formula; space group; method; volume [Å³ per atom]
orthorhombic GeO4Ti; No. 65; r²SCAN+D3(BJ)-ATM; 9.8
SrAg2PbCl6; R-3; PET-OMat-S (machine-learned potential); 30.3
orthorhombic titanium niobium nitride TiNbN2; No. 51; MS-B86bl; 10.1
cubic Ta-Mo-Pt compound Ta2MoPt; No. 225; LDA; 16.0